ωB97M-V//r2SCAN+rVV10 gives O3 on α-cristobalite SiO2 (101) with 4.9 CH3 groups bonded to Si per square nanometre (molecular adsorbate, areal density 0.61 nm⁻²) (remark: not checked against measurements; at best metastable, as a reacted form is lower in r2SCAN+rVV10) an adsorption energy (negative if bound) of -0.20 eV.